Calculated properties

PBE+D3(BJ) run on ScB5N6 (space group P-6m2) finished: mean density of states in a window of roughly ±0.4 eV centred on EF = 0.120 states/eV per atom
PBEsol run on Pt8GeSi7 (space group Pm), ε = -3% along [001], all other strain components zero finished: mean density of states in a window of roughly ±0.4 eV centred on EF = 0.244 states/eV per atom, strain-induced change in total energy = 13.43 meV atom⁻¹, axial stress under uniaxial loading (tensile positive) = -9.670 GPa
PBE run on Ti6CN5 (space group C2/m), +1.5% isotropic strain within the (001) plane finished: mean density of states in a window of roughly ±0.4 eV centred on EF = 0.405 states/eV per atom, strain-induced change in total energy = 7.604 meV atom⁻¹, mean in-plane stress σ∥ (positive = tensile) = 8.245 GPa
r²SCAN run on titanium ruthenium niobium oxide (TiRu2NbO8) (space group Cmmm) finished: mean density of states in a window of roughly ±0.4 eV centred on EF = 0.356 states/eV per atom, spin polarization near EF = -68.82 %, maximum spin magnetic moment on a single atom = 0.893 μB
LDA run on MgCo6Ge6 (space group P6/mmm), +3.6% uniaxial strain along [11-20], other dimensions held finished: mean density of states in a window of roughly ±0.4 eV centred on EF = 0.656 states/eV per atom
PBEsol run on tantalum manganese boride (TaMnB4) (space group P63mc), nonmagnetic calculation finished: mean density of states in a window of roughly ±0.4 eV centred on EF = 0.511 states/eV per atom, energy relative to the FM-initialized state = 55.70 meV per Mn atom
PBEsol run on zirconium niobium molybdenum nitride (ZrNb2Mo3N6) (space group P3m1) finished: mean density of states in a window of roughly ±0.4 eV centred on EF = 0.375 states/eV per atom
r²SCAN run on lutetium cobalt boride (LuCo4B) (space group P6/mmm) finished: mean density of states in a window of roughly ±0.4 eV centred on EF = 0.872 states/eV per atom, spin polarization near EF = -59.34 %, maximum spin magnetic moment on a single atom = 1.891 μB
WC run on hafnium niobium titanium carbide (Hf2NbTi3C6) (space group C2/m), -2.4% isotropic strain within the (001) plane finished: mean density of states in a window of roughly ±0.4 eV centred on EF = 0.213 states/eV per atom
PBE run on Ti3N2P2 (space group P21/m) finished: mean density of states in a window of roughly ±0.4 eV centred on EF = 0.213 states/eV per atom
r²SCAN run on LiCuMn4S8 (space group F-43m) finished: mean density of states in a window of roughly ±0.4 eV centred on EF = 0.391 states/eV per atom, spin polarization near EF = 69.56 %, maximum spin magnetic moment on a single atom = 3.337 μB
r2SCAN+D3(BJ) run on NbSn3Se8 (space group P-6m2) finished: mean density of states in a window of roughly ±0.4 eV centred on EF = 0.447 states/eV per atom